DFT results

Ru₂ScSb (space group Fm3̄m), (331)-oriented surface; r2SCAN+rVV10; specific surface energy 2.41 J m-2